Formula	Symmetry	System	Theory	Remark	Quadrupole coupling eQVzz/h of ⁷³Ge [MHz]	Net spin on the atom (in its Voronoi cell) [electrons]
rutile GeO2	P42/mnm	Cd on Ge's site, charge 0, spin 1, about D2h symmetry, nucleus: Ge with 6 O at 1.87 to 1.89 Å, 3.46 Å from the atom with the most spin, mean of 4 alike	PBEsol on HSE06 geometries	not a gapped ground state in this method	12.0	-0.001